According to MACE-MPA-0 (machine-learned potential), Co$_{2}$Pt$_{2}$Cu$_{3}$ [C2/m, No. 12] has a volume of 13.0 Å³/atom.
According to PET-OMat-S (machine-learned potential), RuPtCoAl$_{3}$ [P4mm, No. 99] ((001) biaxial strain, ε = -3%) has a volume of 12.9 Å³/atom.